GeSi35C36 in #156, neutral Si vacancy (V(Si)) by r²SCAN → ΔM_tot per vacancy 0.22 Bohr magnetons
Sr3MgZnAs2Se2 in #160, neutral Se vacancy (V(Se)) by r2SCAN+rVV10 → ΔM_tot per vacancy 0.00 Bohr magnetons
intermetallic Ti3CuAu2 in #51, neutral Cu vacancy (V(Cu)) by r²SCAN → ΔM_tot per vacancy 0.45 Bohr magnetons
KCuHfTe3 in Cmcm, neutral Cu vacancy by r2SCAN+rVV10 → ΔM_tot per vacancy 0.00 Bohr magnetons